Computed values

α-cristobalite SiO₂(101) slab bearing 4.9 single silanols (≡Si-OH) per square nanometer of surface, band of the torsion of OH bonded to Si (mixed with the C-O stretch of O bonded to Al and C; the lower in wavenumber of 2 such; one mode per cell) at the reacting site after the step O-SiMe3* + AlMe2(OiPr) → O-AlMe(OiPr)* + SiMe4 (earlier: SiMe3(NMe2) binds at O-H and loses NMe2 as HNMe2), lateral cell size 1.6 nm² by PBEsol (remark: such values missed their lab check in r2SCAN+rVV10; the product may have lower forms) => harm. freq. 956 cm⁻¹